DFT results

Calculations on Ni5PdB6 [Cm, #8] with DFT (PBEsol) yield a bulk modulus K of 203 GPa.
With DFT (PBEsol), we obtain for Cu3In4 [Cmmm, #65] a bulk modulus K of 80 GPa.
Calculations on Cs2MoOF5 [I4mm, #107] with PBEsol0 yield a bulk modulus K of 15 GPa.
Calculations on Ga2Al4P5As [P3m1, #156] with DFT (PBEsol) yield a bulk modulus K of 83 GPa.
With HISS, we obtain for CuAgZn2 [Fm-3m, #225] a bulk modulus K of 105 GPa.
With HSEsol, we obtain for PtNi2Ge3 [P4/mmm, #123] a bulk modulus K of 165 GPa.
With EAM (force field), we obtain for MoPt2Al [P4/mmm] a bulk modulus K of 185 GPa.
Calculations on BaPtBiO6 [P312] with MACE-MPA-0 (machine-learned potential) yield a bulk modulus K of 73 GPa.